DFT results

Crystal & Space group & System & Method & Remark & Result \\
\hline
Bi$_{2}$Sn$_{5}$In$_{2}$ & C2/m, monoclinic & (100) face & RPBE & relaxed again to an a axis 22% longer than its try's & energy of adsorption of CO (GGA-RPBE) 0.00 eV; energy of adsorption of COOH (GGA-RPBE) 0.45 eV; E$_{ads}$(CO) − E$_{ads}$(COOH) (RPBE) -0.45 eV \\
Mo$_{2}$Ta$_{2}$C$_{3}$ & R$\bar{3}$m, rhombohedral & (10$\bar{1}$7) face, slab: large & RPBE & - & energy of adsorption of CO (GGA-RPBE) -1.50 eV \\
CuPd$_{2}$H$_{2}$ & I4/mmm, tetragonal & (103) face & RPBE & - & energy of adsorption of CO (GGA-RPBE) -0.97 eV \\
Sn3Se & Pmm2 & (010) surface & RPBE & relaxed again to a volume 9% larger than its try's & energy of adsorption of CO (GGA-RPBE) -0.01 eV \\
PtSr$_{2}$Ge & Cmcm, orthorhombic & (100) face & RPBE & - & energy of adsorption of CO (GGA-RPBE) -0.78 eV \\
delta-AuSn & P63/mmc & (10-10) surface & RPBE & - & energy of adsorption of CO (GGA-RPBE) -0.02 eV; energy of adsorption of COOH (GGA-RPBE) -0.03 eV; E$_{ads}$(CO) − E$_{ads}$(COOH) (RPBE) 0.02 eV \\
Ti$_{3}$CN$_{2}$ & Immm, orthorhombic & (010) face & RPBE & - & energy of adsorption of CO (GGA-RPBE) -0.40 eV \\
Cd$_{2}$SiAs$_{4}$ & Pnma, orthorhombic & (001) face & RPBE & - & energy of adsorption of CO (GGA-RPBE) -0.04 eV \\
AgGe$_{2}$Te$_{3}$ & Immm, orthorhombic & (103) face & RPBE & - & energy of adsorption of CO (GGA-RPBE) -0.01 eV \\
Sn$_{6}$Mn$_{6}$Hf & P6/mmm, hexagonal & (0001) face & RPBE & - & energy of adsorption of CO (GGA-RPBE) -1.20 eV; energy of adsorption of COOH (GGA-RPBE) -0.12 eV; E$_{ads}$(CO) − E$_{ads}$(COOH) (RPBE) -1.08 eV \\
VFeTe$_{2}$ & P2$_{1}$/c, monoclinic & (100) face & RPBE & - & energy of adsorption of CO (GGA-RPBE) -0.012 eV \\